crystal  system  theory  remark  result
the reaction HCOOH* → HCOO* + H* on Ir(211) precovered with 9.1 CO per nm²  1.09 nm² cell  optB88-vdW//rev-vdW-DF2  the same calculation in rev-vdW-DF2 missed its lab check on clean surfaces' barriers  E<sub>TS</sub> − E<sub>IS</sub>, with the adsorbed reactant as initial state 0.51 eV; reverse activation energy relative to the separately adsorbed products 1.00 eV; difference in gas-referenced transition-state energy between the covered and clean surfaces (covered − clean) 0.71 eV
BH<sub>2</sub>N(C(CH<sub>3</sub>)(NCH<sub>3</sub>))(CH<sub>3</sub>)* → BHN(C(CH<sub>3</sub>)(NCH<sub>3</sub>))(CH<sub>3</sub>)* + H* on the Ru(0001) surface  -  RPBE//rev-vdW-DF2  a lower, chelated state may have been missed  E<sub>TS</sub> − E<sub>IS</sub>, with the adsorbed reactant as initial state 0.16 eV